First-principles data

compound & space group & case & theory & remark & result & experimental value \\
\hline
AlAu7 & P2/m & - & EAM (force field) & - & G_VRH 26.34 GPa; VRH-averaged elastic modulus E 74.63 GPa; Hill-averaged Poisson ratio 0.416; longitudinal wave speed cL in a polycrystal 3.274 km s⁻¹; polycrystalline transverse sound velocity 1.238 km s⁻¹; ΘD (elastic) 162.7 K & - \\
CuAgGa2S3Te & Cm & - & vdW-DF & doubtful: the gap is so narrow that the bands may be inverted & hole conductivity effective mass (directional harmonic mean) 0.247 m₀ & - \\
scheelite-type BaWO₄ & I4₁/a & -3.6% uniaxial strain along [001] & GW (G₀W₀@r2SCAN) & - & theoretical Eg (direct) 7.205 eV & - \\
orthorhombic YHfNO₂ & I2₁2₁2₁ & at 20 GPa & HSE06+BSE & - & n_BSE(589 nm) 2.400 & - \\
tetragonal IrNiSi & P4/nmm & - & PBEsol & - & K0 263 GPa & - \\
trigonal Pb₇SiC₄ & P3m1 & - & r²SCAN & - & heat of formation 0.78 eV/atom & - \\
Hg2TeS & P1 & +3.6% uniaxial strain along [100] & AM05 & - & theoretical E_gap 0.80 eV & - \\
monoclinic HgZn₂Te₃ & Cm & Imm2 order & Stillinger-Weber (force field) & - & E − E(Cc ordering) 0.162 meV/atom & - \\
orthorhombic BaCaCdAs₂ & Cmc2₁ & - & BLYP & - & theoretical E_gap 0.80 eV & - \\
rhombohedral Si₃Mo₂C₂N₃ & R3m & at 16 GPa & PBEsol & - & DOS within ~0.2 eV of EF 0.220 states/eV per atom & - \\
rutile SnO₂ & - & +1.5% shear strain between [110] and [001] & DD-r2SCANH & - & theoretical E_gap 3.85 eV & unstrained SnO2 (P42/mnm): band gap = 3.6 eV (bulk) \\
rhombohedral IrCoNi₂Si₈ & R3̄m & at 6 GPa & optB88-vdW & - & DOS within ~0.4 eV of EF 0.201 states/eV per atom & - \\
rhombohedral Fe₄CoAl₂ & R3̄m & - & PBEsol & - & a 3.962 angstrom; cell length c 17.31 angstrom; calculated density 7.118 g/cc; mean nearest-neighbour distance 2.391 angstrom; shortest Al–neighbor distance in the first coordination shell 2.436 angstrom; longest Al bond length in the first coordination shell 2.835 angstrom & - \\
corundum-type In₂O₃ & R3̄c & - & r2SCAN+D4 & doubtful & hole conductivity effective mass (directional harmonic mean) 1.647 m₀ & - \\
tetragonal Pt₄Cu₃Sn & I4/mmm & - & HSE06 & - & heat of formation -0.39 eV/atom & - \\
trigonal Cs₂LiCrH₆ & P3̄m1 & spins alternating (0001) planes & ωB97X & - & total magnetic moment per atom 0.00 μB per atom & - \\